We ran HSE06 hybrid DFT on LiTaRhTl [F-43m] and found that its heat of formation is -0.25 eV per atom.
We ran SevenNet-0 (machine-learned potential) on Zn4N [Pm-3m] and found that its heat of formation is 0.32 eV per atom.
In the lab, PbO2 (tetragonal, P42/mnm) shows a formation enthalpy of -277 kJ/mol. We ran GAM on pyrite-type lead dioxide and found that its heat of formation is -0.63 eV per atom.
When sodium silver thallium fluoride (Na2AgTlF6) [R3] is calculated with r2SCAN meta-GGA, the heat of formation is -2.25 eV per atom.
When intermetallic TiRu2Ni [P4/mmm] is calculated with RPA@r2SCAN, the heat of formation is -0.27 eV per atom.
When intermetallic Ni2Cu3Ag3Al2 [Pm] is calculated with DFT (PBEsol), the heat of formation is 0.07 eV per atom.
When As3 Li1 O8 [C2/m] is calculated with SCAN (remark: doubtful: it includes the strain energy of another functional's geometry), the heat of formation is -1.42 eV per atom.
We ran r2SCAN+D3(BJ) on C12H10AgN12 [P-1] and found that its heat of formation is 0.08 eV per atom.